Computed values

1. W2MoS6 (Cm), sheet, 2 layers: rev-vdW-DF2 (remark: doubtful) electron affinity χ 4.42 eV
2. SnPtS₂Se₂ (P2/m, No. 10), freestanding sheet, 1-layer-thick film: PBE+D3(BJ) electron affinity χ 4.73 eV
3. BiSbSeTe₂ (R3m, No. 160), freestanding sheet, 3-layer slab: PBE+D4 (remark: doubtful) electron affinity χ 4.63 eV
4. rock-salt SrS (Fm-3m), (001) surface, 14.8 Å film: HSEsol electron affinity χ 1.98 eV
5. InGaS2 (R3m), sheet, 1 layer: LDA (remark: doubtful) electron affinity χ 4.02 eV
6. SnSSe (P3m1, No. 156), freestanding sheet, 4-layer slab: LDA (remark: doubtful) electron affinity χ 5.78 eV
7. In2SeS (R3m), sheet, 3 layers: HSE06@PBE (remark: doubtful) electron affinity χ 4.83 eV
8. zinc-blende aluminum monophosphide (F4̄3m, No. 216), (110) facet, 7.7 Å thick: LDA electron affinity χ 4.49 eV
9. Sb₄Se₃Te₃ (Pm, No. 6), freestanding sheet, 2-layer slab: PBE+D3(BJ) electron affinity χ 4.18 eV
10. HfZrO4 (P21/m), (010) surface, 7.1 Å film: HSE06@PBE electron affinity χ 1.62 eV
11. ScInN₂ (P4/mmm, No. 123), (110) facet, 9.1 Å thick: PBEsol electron affinity χ 3.75 eV
12. Pb₂SSe (R3̄m, No. 166), (112̄0) facet, 8.5 Å thick: HSE06@PBE electron affinity χ 3.27 eV
13. PtCoOSe (R3m, No. 160), (112̄0) facet, 6.3 Å thick: PBE electron affinity χ 4.96 eV
14. In₃P₂As (Imm2, No. 44), (010) facet, 6.3 Å thick: r2SCAN electron affinity χ 4.47 eV
15. AlBN₂ (P3m1, No. 156), (112̄0) facet, 8.6 Å thick: LDA electron affinity χ 2.75 eV
16. wurtzite carborundum, (101̄0) facet, film thickness: 13.4 Å, termination: H: WC electron affinity χ 2.40 eV
17. Ga2AlSbAs2 (P3m1), (11-20) surface, 8.2 Å film: HSE06 electron affinity χ 3.90 eV
18. W2S3Te (Pmn21), sheet, 1 layer: HSE06@PBE (remark: doubtful) electron affinity χ 2.90 eV
19. MoSeTe (R3m, No. 160), freestanding sheet, 1-layer-thick film: WC (remark: doubtful) electron affinity χ 3.47 eV
20. Ga₂TeSe (R3m, No. 160), freestanding sheet, 3-layer slab: HSE06@PBE (remark: doubtful) electron affinity χ 3.56 eV
21. cubic aluminium nitride (F4̄3m, No. 216), (110) facet, 4.7 Å thick: PBEsol electron affinity χ 3.68 eV; vs observed: AlN (P63mc): electron affinity = 1.9 eV
22. Sb2Se3 (Pnma), sheet, 1 layer: PBEsol+D3(BJ) electron affinity χ 4.46 eV; vs observed: Sb2Se3 (Pnma): electron affinity = 4.15 eV
23. scandium(III) oxide (P3̄m1, No. 164), (101̄1) facet, 10.3 Å thick: HSE06 electron affinity χ 1.59 eV
24. Sn2SSe (P21/m), sheet, 2 layers: rev-vdW-DF2 electron affinity χ 3.82 eV